At the GGA-PBEsol level, the (110) surface plane of MgMnSc<sub>2</sub> in P4/mmm (6.7 Å thin film) shows a net magnetic moment of 0.47 μB/atom.